formula	space group	system	method	remark	result
Zr2Pd4ZnAl	P-3m1, No. 164	-	r2SCAN+D3(BJ)	-	density of states within about 0.4 eV of the Fermi energy 0.544 states/eV per atom
Ca2ScPt4Si3	C222	neutral Ca vacancy, 30-atom cell	r²SCAN	doubtful: the average over energy may be far from the value at the Fermi level itself, and can even change the other way	density of states within about 0.4 eV of the Fermi energy 0.517 states/eV per atom
Ta2NbW4	Cm	neutral W vacancy (site 3 of 4), 28-atom cell	rev-vdW-DF2	-	density of states within about 0.4 eV of the Fermi energy 0.746 states/eV per atom
W3SnS7Se	P3m1	-	rev-vdW-DF2	-	density of states within about 0.4 eV of the Fermi energy 0.077 states/eV per atom
Ti3TaGe2Si6	C222, No. 21	neutral Si on the Ge site, supercell of 24 atoms	HSE12s	-	density of states within about 0.4 eV of the Fermi energy 0.220 states/eV per atom
Ta3Nb2CN4	P3m1, No. 156	neutral C vacancy, supercell of 40 atoms	PBEsol	-	density of states within about 0.4 eV of the Fermi energy 0.256 states/eV per atom
L12 Pt3Ag	Pm-3m	-	LDA	-	density of states within about 0.4 eV of the Fermi energy 0.910 states/eV per atom
YPt2B2C	I4/mmm, No. 139	N-for-C substitution, 20% N doping	HSE06	-	density of states within about 0.4 eV of the Fermi energy 0.228 states/eV per atom
Y2Pt2Pd4B	I4/mmm, No. 139	-	PBEsol	-	density of states within about 0.4 eV of the Fermi energy 0.359 states/eV per atom
Ir3RhSi4	Pm	-	r²SCAN	-	density of states within about 0.4 eV of the Fermi energy 0.343 states/eV per atom
La5Sn3Cl	P63/mcm, No. 193	Br-for-Cl substitution, site fraction 1/4	LDA	-	density of states within about 0.4 eV of the Fermi energy 0.791 states/eV per atom
corundum-type V2O3	R-3c	Pb substituting for V, 1 in 16	r2SCAN+rVV10	-	density of states within about 0.4 eV of the Fermi energy 0.417 states/eV per atom; spin polarization near EF 99.37 %; total magnetization of the cell 29 μ_B; maximum local spin moment 1.720 μ_B
ZrV2Ga4	I4/mmm	-	r²SCAN	-	density of states within about 0.4 eV of the Fermi energy 0.442 states/eV per atom; Voigt–Reuss–Hill shear modulus 96.83 GPa; Young's modulus E in the Hill approximation 237.7 GPa; C11 259.8 GPa; C12 124.9 GPa; C13 68.67 GPa
Sn2Si5C6Ge	R3m, No. 160	-	PBEsol	-	density of states within about 0.4 eV of the Fermi energy 0.107 states/eV per atom; Voigt–Reuss–Hill shear modulus 74.80 GPa; Young's modulus E in the Hill approximation 194.0 GPa; C11 278.3 GPa; C12 68.50 GPa; C13 103.5 GPa
GeCr2VSe6	R3	Ti substituting for Cr (site 2 of 2), 1 in 8	r²SCAN	-	density of states within about 0.4 eV of the Fermi energy 0.350 states/eV per atom; spin polarization near EF 44.87 %; total magnetization of the cell 27.97 μ_B; maximum local spin moment 3.061 μ_B
Y2ScAs2	P4/mbm, No. 127	-	LDA	-	density of states within about 0.4 eV of the Fermi energy 0.774 states/eV per atom
B2 VRu	Pm-3m	Au substituting for V, 1 in 16	r²SCAN	-	density of states within about 0.4 eV of the Fermi energy 1.197 states/eV per atom
Zr2Ni2Si3	P21/m, No. 11	Hf-for-Zr substitution (9-fold site), site fraction 1/8	LDA	-	density of states within about 0.4 eV of the Fermi energy 0.465 states/eV per atom
RhAl6Ge2	P31m	-	OFR2	-	density of states within about 0.4 eV of the Fermi energy 0.225 states/eV per atom
face-centered cubic Pt	-	-	r²SCAN	-	density of states within about 0.4 eV of the Fermi energy 1.474 states/eV per atom
Sr2Pt4Zn3In	P-4m2	Sn substituting for In, 1 in 4	HSE06	-	density of states within about 0.4 eV of the Fermi energy 0.302 states/eV per atom
Pd2Sn	P-62m, No. 189	Pb-for-Sn substitution (11-fold site), 16.7% Pb doping	r2SCAN-L	-	density of states within about 0.4 eV of the Fermi energy 0.295 states/eV per atom
Sr2Ir4InGe3	P-4m2	-	BEEF-vdW	-	density of states within about 0.4 eV of the Fermi energy 0.448 states/eV per atom
Sc2Zn	Pnma, No. 62	-	r²SCAN	-	density of states within about 0.4 eV of the Fermi energy 0.693 states/eV per atom
Cu2Al3	P-3m1, No. 164	Sb-for-Al substitution (6-fold site), site fraction 1/18	MN15-L	-	density of states within about 0.4 eV of the Fermi energy 0.248 states/eV per atom
ZrPdAg	P63/mmc, No. 194	-	mBEEF	-	density of states within about 0.4 eV of the Fermi energy 0.677 states/eV per atom
Hf2Ge	I4/mcm, No. 140	W-for-Ge substitution, site fraction 1/8	PBEsol	-	density of states within about 0.4 eV of the Fermi energy 0.664 states/eV per atom
Y2Rh3Si	R-3m	neutral Y-on-Rh antisite, 24-atom cell	PBEsol	-	density of states within about 0.4 eV of the Fermi energy 0.538 states/eV per atom
ScRh4	C2/m, No. 12	La-for-Sc substitution, site fraction 1/6	r²SCAN	-	density of states within about 0.4 eV of the Fermi energy 1.030 states/eV per atom
Hf5FeSb2	C2/c, No. 15	Mo-for-Fe substitution, site fraction 1/4	r²SCAN	-	density of states within about 0.4 eV of the Fermi energy 0.823 states/eV per atom
Ba2Ag4Sn3Bi	P-4m2, No. 115	neutral Ag on the Sn site (5-fold site), supercell of 30 atoms	r²SCAN	-	density of states within about 0.4 eV of the Fermi energy 0.425 states/eV per atom
Zr4ZnGa	P4/mcc	neutral Zn-on-Zr antisite, 24-atom cell	PBEsol	doubtful: the average over energy may be far from the value at the Fermi level itself, and can even change the other way	density of states within about 0.4 eV of the Fermi energy 1.028 states/eV per atom